Task: estimate the DFT-r2SCAN result for a Ga atom (bonded to 5 O; 2.83 Å from the defect) at interstitial H (charge -1; as a hydroxyl; nearest metals In at 2.3 Å, Ga at 2.5 Å, In at 2.5 Å, Ga at 2.8 Å and Zn at 3.0 Å) in InGaZnO4 quenched into the amorphous state at 3 K ps⁻¹ (remark: not checked against measurements; a learned potential made the glass; metals trap two of the electrons, and in HSE06 such forms are almost never as stable as charge +1; without the cell's charged background, about 0.2 eV higher per unit of positive charge; with the core hole its sign may differ).
Answer: initial-state Ga 1s binding-energy shift (relative to its element's mean in the defect-free film) 0.29 eV and initial-state Ga 1s binding-energy shift (relative to the same atom without the defect) 0.13 eV